First-principles data

PBE gives ScRuBi<sub>2</sub>O<sub>6</sub> in P4/mmm, No. 123 (under 8 GPa) a density of states N(E) averaged over approximately E<sub>F</sub> ± 0.2 eV of 0.377 states/eV per atom, a near-E<sub>F</sub> spin polarization of -29.38 % and a maximum atom-resolved spin moment of 0.615 μB. PBE predicts that Sn2Pb5Si in P3m1 has a density of states N(E) averaged over approximately E<sub>F</sub> ± 0.2 eV of 0.283 states/eV per atom.